Simulation summary

[PBEsol] Al₂CoRu (#123), (110) facet, t_film = 6.2 Å: vacuum work function = 4.9 eV
[r2SCAN+rVV10] PtTa2S2Se4, sheet (remark: doubtful): vacuum work function = 5.5 eV